DFT results

Formula; Space group; System; Method; Result; expt.
WMoN2; P3m1; (11-20) surface, 7.3 Å film; r2SCAN+rVV10; density of states within about 0.2 eV of the Fermi level 0.423 states/eV per atom; -
HfWO₅; Pmm2; N replacing O (N_O) (site 6 of 6), 5% N doping; B3LYP; "theoretical widest gap near the Fermi level 1.094 eV; theoretical gap between filled and empty levels 1.094 eV; net spin moment of the cell 1.002 μB; largest spin moment on one atom 0.562 μB"; -
wurtzite mercuric telluride(10-10) slab; -; 15.9 Å thick film; r2SCAN meta-GGA; "mean distance to the nearest neighbour 2.807 Å; distance between the film's outermost nuclei 13.87 Å; shortest distance between two atoms 2.732 Å"; -
MoSSe; P3m1; two-dimensional structure, 2-layer-thick film; PBE+D3(BJ); electron affinity 4.59 eV; -
Hf₂TaNbN₄; P3m1; Sb replacing Ta (Sb_Ta), 1/4 substitution; DFT (PBE); density of states within about 0.4 eV of the Fermi level 0.260 states/eV per atom; -
monteponite (cadmium(II) oxide); -; (001) face, 11.8 Å thick film; r2SCAN meta-GGA; theoretical smallest direct gap 1.506 eV; bulk CdO (rocksalt, Fm-3m): smallest direct gap = 2.35 eV (direct optical gap)
calcite-type scandium orthoborate; R-3c; Sn replacing Sc (Sn_Sc), 12.5% Sn doping; DFT (PBEsol); "lattice constant a 4.789 Å; lattice constant c 15.36 Å; mean distance from the doped site to its 6 nearest neighbours 2.225 Å; change in volume per atom 1.920 %"; -
CdZnSn₂O₆; R3; -; HSE06 hybrid DFT; theoretical band gap 2.73 eV; -